Calculated properties

When a surface Ga atom (bonded to 4 O; 1.6 Å below the adsorbate-free surface's top heavy atom) beside the adsorbed product of the step O-ZnEt* + H2O → O-Zn(OH)* + C2H6 (earlier: ZnEt2 binds at O-H and loses Et as C2H6) on a-InGaZnO₄ functionalized with OH at 6.9 groups/nm² (coverage = 0.86/nm2) is calculated with HSE06 ΔSCF on r2SCAN+rVV10 geometries (remark: its lab check passed, but had no case like this; one small patch, and a learned potential made the glass; the surface is metastable, as it has a lower form; the product may have lower forms), the ΔBE(Ga 2p3/2) vs. the substrate peak is 0.55 eV.

We ran r2SCAN ΔSCF on r2SCAN+rVV10 geometries on a surface Ga atom (bonded to 3 N, and to O of the adsorbate; 0.1 Å above the adsorbate-free surface's top heavy atom) beside reacted MeOH (split into CH3O (on Ga) and H (on N)) on bare GaN(101̄0) surface (coverage = 1.01/nm2) (remark: its lab check passed, but had no case like this; other products may be lower) and found that its ΔBE(Ga 2p3/2) vs. the substrate peak is 0.13 eV, its initial-state contribution to the substrate-referenced gallium 2p3/2 binding-energy shift is -0.27 eV and its Ga 2p3/2 final-state shift vs. the substrate line is 0.40 eV.